DFT results

Q: What does PET-OMAD-S (machine-learned potential) give for ZrPtSn [F-43m]?
A: The formation energy from the elements is -1.1 eV atom⁻¹.

Q: What does LDA give for PbSnSSe [C2/m]?
A: The formation energy from the elements is -0.5 eV atom⁻¹.

Q: What does PBEsol give for rhombohedral Zr2NbMoC3 [R3m]?
A: The formation energy from the elements is -0.6 eV atom⁻¹.

Task: estimate the PET-MAD-S 1.6 (machine-learned potential) result for Cu4Si [I4/m].
Answer: formation energy from the elements 0.0 eV atom⁻¹

Q: What does PET-OMAD-S (machine-learned potential) give for orthorhombic ZrRuSi [Pnma]?
A: The formation energy from the elements is -1.0 eV atom⁻¹.

Task: estimate the MACE-MPA-0 (machine-learned potential) result for tetragonal Pb6CdTe7 [I4/mmm].
Answer: formation energy from the elements -0.4 eV atom⁻¹

Q: What does r2SCAN give for trigonal Au2AgSn2 [P3m1]?
A: The formation energy from the elements is 0.0 eV atom⁻¹.

Q: What does HSE06 give for TaMoRhPt [Pmmm]?
A: The formation energy from the elements is -0.6 eV atom⁻¹.

Q: What does r2SCAN+rVV10 give for rhombohedral Co2PdSn4 [R-3m]?
A: The formation energy from the elements is -0.1 eV atom⁻¹.

Task: estimate the SCAN result for tetragonal Sc3YAlN5 [I4mm].
Answer: formation energy from the elements -1.9 eV atom⁻¹

Q: What does HSE06 give for ilmenite-type ZnSnO3 [R-3]?
A: The formation energy from the elements is -1.6 eV atom⁻¹.

Q: What does r2SCAN-L give for GaBAsSb [Cc]?
A: The formation energy from the elements is 0.0 eV atom⁻¹.

Q: What does SCAN give for tetragonal KLaHf2O6 [P4/mmm] (remark: doubtful: it includes the strain energy of another functional's geometry)?
A: The formation energy from the elements is -3.7 eV atom⁻¹.

Q: What does WC give for rhombohedral Sr2AuO2Br [R-3m] (remark: doubtful: it includes the strain energy of another functional's geometry)?
A: The formation energy from the elements is -2.2 eV atom⁻¹.

Task: estimate the HSE06 result for A15 Nb3Pt (remark: doubtful: it includes the strain energy of another functional's geometry).
Answer: formation energy from the elements -0.5 eV atom⁻¹

Q: What does MACE-MPA-0 (machine-learned potential) give for double perovskite Ba2ScNbO6 [Fm-3m]?
A: The formation energy from the elements is -3.2 eV atom⁻¹.

In experiments on SiO2 (P3221), the formation enthalpy is -910.4 kJ/mol, or -3.145 eV/atom (α-quartz, single crystal, 298 K).
Q: What does r2SCAN+rVV10 give for α-quartz SiO2 [P3_221] (remark: doubtful: it includes the strain energy of another functional's geometry)?
A: The formation energy from the elements is -3.1 eV atom⁻¹.

Q: What does LAK give for tetragonal Au2Ni2SnSb [I4mm] (remark: doubtful: it includes the strain energy of another functional's geometry)?
A: The formation energy from the elements is 0.1 eV atom⁻¹.

Task: estimate the N12 result for trigonal CrHfAs2 [P-3m1].
Answer: formation energy from the elements -0.6 eV atom⁻¹

Task: estimate the r2SCAN+D3(BJ) result for tetragonal Sn2Zn3Te5 [I-4m2].
Answer: formation energy from the elements -0.2 eV atom⁻¹

Task: estimate the PBEsol result for tetragonal Sc4Zr2Cr2ON [I4/mmm].
Answer: formation energy from the elements -0.8 eV atom⁻¹

Task: estimate the revTPSS result for Sn2C3Si3 [R3m] (remark: doubtful: it includes the strain energy of another functional's geometry).
Answer: formation energy from the elements 1.1 eV atom⁻¹

Q: What does PET-MAD-S 1.6+D3(BJ) (machine-learned potential) give for cubic In7AlSb8 [F-43m]?
A: The formation energy from the elements is -0.2 eV atom⁻¹.

Q: What does PET-OMAD-S+D3(BJ) (machine-learned potential) give for rhombohedral In8PAs5Sb2 [R3m]?
A: The formation energy from the elements is -0.1 eV atom⁻¹.

Q: What does r2SCAN+SOC give for Ti2AgCu [P4mm]?
A: The formation energy from the elements is -0.1 eV atom⁻¹.

Task: estimate the PET-OMat-S (machine-learned potential) result for Zr3IrCoNiAl3 [P-6].
Answer: formation energy from the elements -0.7 eV atom⁻¹

Q: What does r2SCAN give for LaOsH6 [R-3m]?
A: The formation energy from the elements is -0.3 eV atom⁻¹.

Task: estimate the LDA result for orthorhombic ZrTaAl [Imma].
Answer: formation energy from the elements -0.3 eV atom⁻¹

Task: estimate the PET-OMat-S (machine-learned potential) result for tetragonal YRuSi [P4/nmm].
Answer: formation energy from the elements -0.8 eV atom⁻¹

Measurements on MnO2 (pyrolusite, P42/mnm) find a formation enthalpy of -520.9 kJ/mol (298 K).
Q: What does r2SCAN+rVV10 give for CdI2-type MnO2?
A: The formation energy from the elements is -2.0 eV atom⁻¹.

Task: estimate the WC result for Na2BaS2 [P-3m1].
Answer: formation energy from the elements -1.6 eV atom⁻¹

Q: What does r2SCAN+rVV10 give for ZrHfS3Se [P3m1]?
A: The formation energy from the elements is -1.8 eV atom⁻¹.